Calculated properties

According to DD-RSH-CAM, tetragonal Bi6O8ICl (space group I4/mmm, No. 139) (remark: doubtful: the cells may differ in a second way, such as a distortion that only some of them made, so their differences needn't come from the stated change) has a computed band gap of 2.60 eV.

At the PBEsol level, a neutral V-on-Ni antisite (next to 8 Ni, 2 Si and 2 V) in VNi6Si (space group P4/mmm) (32-atom cell) shows a density of states within about 0.4 eV of the Fermi level of 0.826 states/eV per atom.

According to PBEsol, monoclinic Sn2Zn2P3As (space group C2, No. 5) has a bulk modulus of 70 GPa.

At the r2SCAN level, cubic CuAuBa2(110) (space group Fm-3m, No. 225) (11.0 Å slab) (remark: doubtful) shows a density of states within about 0.2 eV of the Fermi level of 1.054 states/eV per atom.

According to r2SCAN, Ti4C2PSe (space group P-6m2) has a density of states within about 0.2 eV of the Fermi level of 0.395 states/eV per atom.

At the r2SCAN level, a neutral Cu interstitial in Rb2OsF6 (space group P-3m1) (27-atom cell, from the pure elements) (remark: doubtful: the cell's symmetry or starting geometry may have kept it from a lower structure) shows a formation energy of 2.30 eV.

At the HSE06 level, a (10-10) film of ScZr2N3 (about 11 Å thick ({211} on the underlying cubic axes), with C for the outermost N) shows a density of states within about 0.2 eV of the Fermi level of 0.309 states/eV per atom.

At the PBEsol level, a (110)-oriented surface of frankdicksonite (BaF2) (10.9 Å slab) shows a computed smallest direct gap of 5.715 eV. When bulk BaF2 (fluorite, Fm-3m) is measured, the smallest direct gap is 11.0 eV (single crystal, Γ15-Γ1 interband transition, above exciton peak, reflection spectra).